When an ordered Hf0.5Ti0.5Si(0 1 0) slab (Pmc21) (15.4 Å thick layer) is calculated with WC, the E_vac − E_F is 3.96 eV. When a PtSeTe(11-20) slab (P3m1) (7.8 Å thick layer) is calculated with DFT-PBEsol, the E_vac − E_F is 5.06 eV. When the (110) surface of FeCoO2 (P4/mmm) (8.5 Å film) is calculated with revPBE (remark: not the ground state), the E_vac − E_F is 3.80 eV. When a slab model of the (111) surface of Au (gold) (ca. 7 Å thick, outermost gold exchanged for iron) is calculated with DFT-PBE, the E_vac − E_F is 4.40 eV. We ran DFT-PBEsol on a CsMn2P2(1 0 1) slab (I4/mmm) (3.6 Å thick layer) and found that its E_vac − E_F is 3.92 eV. We ran DFT-PBE on a CsCl-type cobalt aluminide(1 1 0) slab (10.1 Å thick layer) and found that its E_vac − E_F is 4.86 eV. We ran DFT-PBEsol on a rock-salt scandium bismuthide(1 1 0) slab (10.5 Å thick layer) and found that its E_vac − E_F is 4.10 eV. When a CoNiSi4(1 0 0) slab (P4/nmm) (3.8 Å thick layer) is calculated with DFT-PBE, the E_vac − E_F is 4.64 eV.